First-principles data

crystal; symmetry; system; theory; remark; result
ferroelectric orthorhombic HfO2; -; N-N pair (NO–NO), charge +3, spin 1/2, on the O site with 3 Hf at a mean 2.10 Å and the O site with 4 Hf at a mean 2.18 Å, about C1 symmetry, nucleus: O with 3 Hf at 1.96 to 2.12 Å, 3.06 Å from the atom with the most spin; HSE; "the electron may be partly the host's own; the sign means little, as η is near 1"; "quadrupolar coupling constant χ of oxygen-17 -1.21 MHz; electric field gradient asymmetry parameter 0.98"
monoclinic ZrO2; P2_1/c, #14; Ti-N pair (TiZr–NO), charge +2, spin 1/2, on the O site with 3 Zr at a mean 2.09 Å, about C1 symmetry, nucleus: O with 1 Ti at 1.94 Å and 2 Zr at 2.14 to 2.23 Å, 2.47 Å from the atom with the most spin; r2SCAN on HSE06 geometries; -; "quadrupolar coupling constant χ of oxygen-17 -1.59 MHz; net spin within the atom's Voronoi cell 0.059 electrons"